{"formula": "argutite (GeO2)", "case": "ε_biax = +1.5% in the (001) plane", "xc": "PET-OMAD-S (machine-learned potential)", "elastic strain energy [meV/atom]": 4.487, "⟨σ∥⟩ (tension positive) [GPa]": 4.899}
{"formula": "cubic ZnSe", "case": "ε_biax = +0.5% in the (001) plane", "xc": "PET-OMat-S (machine-learned potential)", "elastic strain energy [meV/atom]": 0.267, "⟨σ∥⟩ (tension positive) [GPa]": 0.363}
{"formula": "MoN", "sg": "P63/mmc", "case": "+1.6% biaxial strain in the (10-10) plane, other dimensions held", "xc": "PET-OMat-S (machine-learned potential)", "elastic strain energy [meV/atom]": 13.68, "⟨σ∥⟩ (tension positive) [GPa]": 13.04}
{"formula": "KLaTe2", "sg": "R-3m, #166", "case": "uniaxially strained by -3% along [1-100]", "xc": "MACE-MPA-0 (machine-learned potential)", "elastic strain energy [meV/atom]": 4.493, "uniaxial tensile stress (negative in compression) [GPa]": -1.136}
{"formula": "tetragonal KNbO3", "case": "ε_biax = -1.6% in the (001) plane", "xc": "PET-OMat-S (machine-learned potential)", "elastic strain energy [meV/atom]": 3.683, "⟨σ∥⟩ (tension positive) [GPa]": -0.518}
{"formula": "SrAg4AsSb", "sg": "R3m, #160", "case": "uniaxially strained by -1.6% along [0001]", "xc": "PET-OMAD-S (machine-learned potential)", "elastic strain energy [meV/atom]": 1.204, "uniaxial tensile stress (negative in compression) [GPa]": -1.139}
{"formula": "thortveitite-type Lu2Si2O7", "case": "uniaxially strained by +1.2% along [100]", "xc": "PET-OMat-S (machine-learned potential)", "elastic strain energy [meV/atom]": 1.269, "uniaxial tensile stress (negative in compression) [GPa]": 2.682}
{"formula": "Se", "sg": "P3121, #152", "case": "ε_biax = +2% in the (0001) plane", "xc": "DFT-LDA", "elastic strain energy [meV/atom]": 1.939, "⟨σ∥⟩ (tension positive) [GPa]": 0.794}
{"formula": "Na2ScBiSb", "sg": "P4/nmm", "case": "+2.4% biaxial strain in the (001) plane", "xc": "PET-OMat-S (machine-learned potential)", "elastic strain energy [meV/atom]": 10.56, "⟨σ∥⟩ (tension positive) [GPa]": 2.039}
{"formula": "MnFe2Ni9", "sg": "P-3m1", "case": "+0.75% biaxial strain in the (0001) plane", "xc": "SevenNet-0 (machine-learned potential)", "elastic strain energy [meV/atom]": 1.226, "⟨σ∥⟩ (tension positive) [GPa]": 2.293}
{"formula": "NaNbS2", "sg": "P63/mmc, #194", "case": "(10-10) in-plane biaxial strain of -3.6%, no out-of-plane cell relaxation", "xc": "PET-MAD-S 1.6 (machine-learned potential)", "elastic strain energy [meV/atom]": 28.67, "⟨σ∥⟩ (tension positive) [GPa]": -7.789}
{"formula": "Pt2Pd2GeSi3", "sg": "Pm, #6", "case": "ε_biax = -1.6% in the (001) plane", "xc": "PET-MAD-S 1.6 (machine-learned potential)", "elastic strain energy [meV/atom]": 6.076, "⟨σ∥⟩ (tension positive) [GPa]": -4.028}